Task: estimate the r²SCAN+rVV10//rev-vdW-DF2 result for the reaction MoO2I2(g) + 2 NH3(g) → Mo(s) + H2(g) + I2(g) + N2(g) + 2 H2O(g) (remark: this method missed its lab check, putting depositions too far uphill).
Answer: ΔE_elec of reaction 2.49 eV, reaction Gibbs energy at 200 °C with all gaseous species at partial pressures of 1 bar 1.07 eV, reaction Gibbs energy at 300 °C with all gaseous species at partial pressures of 1 bar 0.83 eV and reaction Gibbs energy at 400 °C with all gaseous species at partial pressures of 1 bar 0.59 eV